DFT results

DFT-PBEsol gives the (110) surface of beta-cristobalite SiO2 (space group I-42d) (10.6 Å film) an E_surf of 2.03 J/m^2. Experimentally, SiO2 (amorphous) has a mean surface energy of 0.259 J/m² (296 K, heat of solution). PBE+D3 gives a (110) slab of α-copper indium selenide (8.2 Å film) (remark: doubtful: it includes the strain energy of another functional's geometry) an E_surf of 0.58 J/m^2. SevenNet-l3i5 (machine-learned potential) predicts that the (010) surface of PdSe2 (space group Pa-3) (6.3 Å film) has an E_surf of 0.03 J/m^2. MACE-MPA-0 (machine-learned potential) gives the (010) surface of ZrMoIr2Si2 (space group Pmc21) (7.2 Å film) an E_surf of 2.36 J/m^2. DFT (LDA) gives a (001) slab of zirconium (space group Fm-3m) (8.9 Å film) (remark: doubtful: it includes the strain energy of another functional's geometry) an E_surf of 1.66 J/m^2. When Zr (α (hcp), P63/mmc) is measured, the mean surface energy is 1.9 J/m². DFT-PBE gives a (010) slab of ZrCS (space group C2/m) (5.4 Å film) an E_surf of 1.16 J/m^2. DFT-PBEsol predicts that a (100) slab of tantalum diphosphide (space group C2/m) (11.6 Å film) has an E_surf of 2.65 J/m^2. PET-OMAD-S (machine-learned potential) predicts that the (100) surface of LaRhGe3 (space group I4mm) (8.9 Å film) has an E_surf of 0.95 J/m^2.